compound, space group, case, method, DOS within ~0.4 eV of EF [states/eV per atom]
rhombohedral Ni6AgS8, #148, "neutral S self-interstitial, 30 atoms per supercell", LDA, 0.579
trigonal Pt2Al3, #164, "W at the Al position (11-fold site), 1/27 substitution", PBEsol, 0.239